DFT results

HSE predicts that NaCrP2Se6 [C2] has a computed Eg (monolayer) of 2.11 eV.
HSE predicts that C3H6NNaO4 [P21/c] has a computed Eg (monolayer) of 5.01 eV.
HSE gives triclinic Zr₂Te₄O₁₁Cl₂ [P1̄] a computed Eg (monolayer) of 4.84 eV.
r2SCAN+U+rVV10 predicts that triclinic V₂Te₂O₇F₂ [P1̄] has a computed Eg (monolayer) of 2.42 eV, a computed minimum spin-conserving direct band gap of the monolayer of 2.52 eV and a computed single-layer band gap including spin-orbit interaction of 2.38 eV.
HSE predicts that AgPSe4 [C2/c] has a computed Eg (monolayer) of 1.66 eV.
r2SCAN+rVV10 predicts that CoMnS2 [P-4m2] has a computed Eg (monolayer) of 0.00 eV and a computed energy gap in the semiconducting spin channel of a single layer of 2.11 eV.
HSE predicts that triclinic C₇H₄N₃OTl [P1̄] has a computed Eg (monolayer) of 2.88 eV.
HSE predicts that rhombohedral PtTe₂ [R3̄m] has a computed Eg (monolayer) of 1.04 eV.
HSE gives hexagonal LaHCl₂ [P6₃/mmc] a computed Eg (monolayer) of 5.86 eV.
r2SCAN+rVV10 predicts that rhombohedral BaRh [R3̄m] has a computed Eg (monolayer) of 0.00 eV.
r2SCAN+rVV10 predicts that monoclinic LiPuBr₄ [P2/m] has a computed Eg (monolayer) of 1.06 eV and a computed single-layer band gap including spin-orbit interaction of 0.90 eV.
HSE predicts that ScTaS4 [C2/m] has a computed Eg (monolayer) of 0.83 eV.
HSE gives trigonal CdTc₂O₈ [P3̄m1] a computed Eg (monolayer) of 5.12 eV.
r2SCAN+rVV10 gives tetragonal NbF₄ [I4/mmm] a computed Eg (monolayer) of 1.38 eV and a computed minimum direct band gap of the monolayer of 1.40 eV.
HSE gives orthorhombic Ba(NH₃)₂(BH₄)₂ [Pnc2] a computed Eg (monolayer) of 6.58 eV.
HSE predicts that monoclinic SrSb₂O₄ [C2/m] has a computed Eg (monolayer) of 4.33 eV.
r2SCAN+rVV10 predicts that orthorhombic LuSeI [Pmmn] has a computed Eg (monolayer) of 2.65 eV and a computed single-layer band gap including spin-orbit interaction of 2.50 eV.
HSE gives trigonal HfSeS [P3m1] a computed Eg (monolayer) of 1.58 eV.
HSE gives monoclinic SiSe₂ [P2₁/c] a computed Eg (monolayer) of 3.54 eV.
HSE predicts that InS [P63/mmc] has a computed Eg (monolayer) of 2.76 eV.
HSE predicts that rhombohedral AcSAt [R3̄m] has a computed Eg (monolayer) of 3.85 eV.
HSE gives trigonal FeSn₂(CN)₆ [P3̄] a computed Eg (monolayer) of 5.10 eV.
HSE gives MgV2O2F8 [C2/m] a computed Eg (monolayer) of 5.49 eV.
HSE predicts that Ba(SH)2 [P-3m1] has a computed Eg (monolayer) of 4.88 eV.
HSE gives tetragonal CuI [P4/nmm] a computed Eg (monolayer) of 3.46 eV.
HSE predicts that triclinic C₈H₁₀Cd₂N₄O₁₀S [P1̄] has a computed Eg (monolayer) of 5.00 eV.
HSE predicts that orthorhombic NaH₂SeI [Pmma] has a computed Eg (monolayer) of 4.30 eV.
HSE gives monoclinic Bi₃IrS₆ [P2₁/m] a computed Eg (monolayer) of 1.49 eV.
HSE predicts that rhombohedral Zr₃TiS₈ [R3̄m] has a computed Eg (monolayer) of 1.55 eV.
r2SCAN+rVV10 gives rhombohedral PaH₂Cl₂ [R3̄m] a computed Eg (monolayer) of 0.00 eV.
r2SCAN+rVV10 predicts that monoclinic As₂TeSe₆ [C2/m] has a computed Eg (monolayer) of 0.00 eV.
HSE gives monoclinic BaSe₂O₅ [C2/c] a computed Eg (monolayer) of 4.69 eV.